r²SCAN predicts that GeO5Sc2 [C2/c] (uniaxial strain ∥ [010]: +2%, transverse dimensions constant) has a theoretical smallest direct gap of 4.843 eV.